Computed values

Within PBE, As$_{2}$CrMg in I$\bar{4}$2d, tetragonal is found to have a largest atomic moment of 2.20 μB, a magnetisation of 0.24 T, a size of the spin polarisation at Fermi level of 100 % and a lead of parallel spins over the best other order of 83 meV per magnetic atom. Within r2SCAN, NbMnRh2 in Fm-3m is found to have a largest atomic moment of 4.04 μB, a magnetisation of 0.99 T, a size of the spin polarisation at Fermi level of 8 % and a lead of parallel spins over the best other order of 49 meV per magnetic atom. Within r2SCAN+U, BaFeO$_{6}$Te in P312, trigonal (remark: the magnetic order is undecided) is found to have a largest atomic moment of 3.41 μB, a magnetisation of 0.35 T and a lead of parallel spins over the best other order of 0.4 meV per magnetic atom. Within r2SCAN+rVV10, CrNiO$_{3}$ in R$\bar{3}$, rhombohedral is found to have a largest atomic moment of 1.66 μB, a magnetisation of 0.00 T and a size of the spin polarisation at Fermi level of 100 %.